## Pd$_{2}$NiPtGe$_{4}$ [Pm, no. 6]
optB88-vdW results
E$_{form}$: -0.39 eV atom⁻¹

## Cs$_{2}$LiIrC$_{6}$N$_{6}$ [Fm$\bar{3}$m, no. 225], +3.6% biaxial strain parallel to (001), zero out-of-plane strain
DFT (LDA) results
strain energy: 11.99 meV per atom
mean in-plane stress (negative in compression): 2.516 GPa